{"compound": "a free-standing (011) film of 8 cation layers cut from polar orthorhombic (Pca21) ZrO2", "system": "polar axis c, at -1.5% biaxial strain, bare", "method": "r2SCAN+rVV10", "remark": "not checked against measurements; it may have no barrier to the lower form; only metastable", "interplanar spacing of cation planes 7 and 8, indexed from the surface the polarization points toward [Å]": 1.545}
{"compound": "free-standing (111) slab of polar orthorhombic (Pca21) HfO₂ with 10 cation layers", "system": "polar axis ∥ c, H₂O adsorbed on both sides (4 per side per 45 Å² cell), the positive side losing 1 H⁺ per cell to the negative side", "method": "r2SCAN+rVV10", "remark": "not checked against measurements", "interplanar spacing of cation planes 7 and 8, indexed from the surface the polarization points toward [Å]": 2.940, "interplanar spacing of cation planes 8 and 9, indexed from the surface the polarization points toward [Å]": 2.938, "interplanar spacing of cation planes 9 and 10, indexed from the surface the polarization points toward [Å]": 2.930}